Calculated properties

| crystal | space group | system | functional | remark | result |
|---|---|---|---|---|---|
| ScH2Cl | P6/mmm | (11-20) facet, 3.6 Å slab | DFT (PBE) | - | calculated electronic band gap 2.47 eV |
| hcp Mg | - | point defect Ag_Mg, with 2.78% silver | DFT (PBE) | - | D(E) averaged from about 0.4 eV below to about 0.4 eV above EF 0.386 states/eV per atom |
| La2YScO6 | Cm | - | DFT (PBEsol) | doubtful: it includes the strain energy of another functional's geometry | E_form -3.47 eV/atom |
| RuNiSi4 | P4/mmm | - | PW91 | - | D(E) averaged from about 0.2 eV below to about 0.2 eV above EF 0.359 states/eV per atom |
| Mg2ZnHgSeTe3 | Pm | - | r2SCAN+D3(BJ) | doubtful: it includes the strain energy of another functional's geometry | alloy formation enthalpy from the Pm parent compounds Mg2Hg2SeTe3 and Mg2Zn2SeTe3 7.055 meV per atom |
| YSc2GaAlN5 | Cm | - | DFT (PBEsol) | - | average nearest-neighbor distance around Y (CN = 6) 2.322 angstrom; average nearest-neighbor distance around Sc (CN = 6) 2.242 angstrom |
| Sc2GaN3 | P-3m1 | - | PET-OMat-S (machine-learned potential) | - | mean atomic volume 11.0 Å^3/atom |
| GaAl5 | C2/m | - | DFT (PBEsol) | - | E_form 0.01 eV/atom |
| AlH3 | R-3c | (11-20) facet, 4.5 Å slab | r2SCAN+D3(BJ) | - | ionization potential (IP) 6.74 eV |
| In2Ga4ScAlO12 | P1 | - | hybrid DFT (HSE06) | - | calculated electronic band gap 4.17 eV |
| Bi4O4TeSe | Cmmm | - | DFT (PBEsol) | - | mean atomic volume 19.1 Å^3/atom |
| Mg2PCl | P-6m2 | (11-20) facet, 6.7 Å slab | HSE06@PBE | - | electron affinity 2.98 eV |
| ordered Si0.25Ge0.75O2 | Immm | - | rigid-ion Morse (force field) | - | alloy formation enthalpy from the P42/mnm parent compounds SiO2 and GeO2 12.64 meV per atom |
| TiPtSi2 | Pmn21 | (010) facet, 5.5 Å slab | DFT (PBEsol) | - | E_vac − EF 4.15 eV |
| InTe | Fm-3m | (001) surface, 12.6 Å film | DFT (PBE) | - | E_vac − EF 4.46 eV |
| CdHgSTe | P3m1 | - | Stillinger-Weber (force field) | without LO-TO splitting | maximum zone-center phonon frequency (no LO-TO splitting) 328 cm-1 |